First-principles data

compound	space group	system	theory	remark	defect formation enthalpy ΔH_f [eV]
Ta3V7Ge6	P-62m, #189	neutral vanadium vacancy (8-fold site), 32-site supercell, all Δμ = 0 relative to the elemental phases	r2SCAN	-	1.88
YCu3Ga2	Cmmm, #65	neutral Ga vacancy, 36-site supercell, all Δμ = 0 relative to the elemental phases	PBEsol	-	1.88
Si5C3	I-42m, #121	neutral C vacancy (site 1 of 2), supercell of 40 atoms, under carbon-rich conditions	HSE06	doubtful: it includes the strain energy of another functional's geometry	3.41
ScZr3N	Pm-3m, #221	neutral Sc vacancy, 35-site supercell, all Δμ = 0 relative to the elemental phases	HSE06	doubtful: it includes the strain energy of another functional's geometry	2.43